Simulation summary

At the rev-vdW-DF2 level, an ordered monolayer of the carboxylic acid C7H5F9O2 (R-COOH → RCOO* + ½ H2, R = 1H,1H,2H,2H-perfluorohexyl) on clean Rh(111) single-crystal surface (coverage 2.68 molecules nm⁻², 1 per surface cell) (remark: this kind of calculation missed its lab check; such tilts were far too large) shows a chain tilt θ<sub>t</sub> away from the perpendicular to the surface of 58 degrees.
According to rev-vdW-DF2, an ordered monolayer of the thiol C12H23F3S (R-SH → RS* + ½ H2, R = 12,12,12-trifluorododecyl) on clean Ir(111) single-crystal surface (coverage 3.93 molecules nm⁻², 1 per surface cell) (remark: this kind of calculation missed its lab check; such tilts were far too large) has a chain tilt θ<sub>t</sub> away from the perpendicular to the surface of 46 degrees.
At the rev-vdW-DF2 level, an ordered monolayer of the sulfonic acid C4H10O3S (R-SO3H → RSO3* + H*, R = butyl, H* on a surface anion) on HfO<sub>2</sub>(-111) (monoclinic, clean surface) (coverage 2.29 molecules nm⁻², 1 per surface cell) (remark: this kind of calculation missed its lab check; such tilts were far too large) shows a chain tilt θ<sub>t</sub> away from the perpendicular to the surface of 94 degrees.
At the rev-vdW-DF2 level, an ordered monolayer of the thiol C6H5F9S (R-SH → RS* + ½ H2, R = 1H,1H,2H,2H-perfluorohexyl) on clean Al(111) single-crystal surface (coverage 2.42 molecules nm⁻², 1 per surface cell) (remark: this kind of calculation missed its lab check; such tilts were far too large) shows a chain tilt θ<sub>t</sub> away from the perpendicular to the surface of 63 degrees.
According to rev-vdW-DF2, an ordered monolayer of the amine C4H11N (R-NH2 → RNH2*, R = butyl) on clean Ni(111) single-crystal surface (coverage 4.81 molecules nm⁻², 1 per surface cell) (remark: this kind of calculation missed its lab check; such tilts were far too large) has a chain tilt θ<sub>t</sub> away from the perpendicular to the surface of 25 degrees.
According to rev-vdW-DF2, an ordered monolayer of the phosphonic acid C8H19O3P (R-PO(OH)2 → RPO3H* + ½ H2, R = octyl) on bare WC(0001), ending in W (coverage 4.55 molecules nm⁻², 1 per surface cell) (remark: this kind of calculation missed its lab check; such tilts were far too large) has a chain tilt θ<sub>t</sub> away from the perpendicular to the surface of 38 degrees.
According to rev-vdW-DF2, an ordered monolayer of the phosphonic acid C6H7O3P (R-PO(OH)2 → RPO3* + H2, R = phenyl) on clean Au(111) single-crystal surface (coverage 3.43 molecules nm⁻², 1 per surface cell) (remark: this kind of calculation missed its lab check; such tilts were far too large; without the herringbone reconstruction) has a chain tilt θ<sub>t</sub> away from the perpendicular to the surface of 2 degrees.
According to rev-vdW-DF2, an ordered monolayer of the thiol C12H10S (R-SH → RS* + H*, R = biphenyl-4-yl, H* on a surface anion) on rutile SnO<sub>2</sub>, clean (110) surface (coverage 2.33 molecules nm⁻², 1 per surface cell) (remark: this kind of calculation missed its lab check; sensitive to the slab's thickness; such tilts were far too large) has a chain tilt θ<sub>t</sub> away from the perpendicular to the surface of 57 degrees.